Calculated properties

* LaLuO3 (R-3c, #167): r2SCAN meta-GGA enthalpy of formation -3.79 eV per atom
* FeTl2 (I4_1/amd, #141): DFT (PBEsol) enthalpy of formation 0.55 eV per atom
* HfTaNbN3 (P3m1): TPSS enthalpy of formation -1.24 eV per atom
* Cu3ScAl2Se6 (C2, #5): GAM (remark: doubtful: it includes the strain energy of another functional's geometry) enthalpy of formation -0.32 eV per atom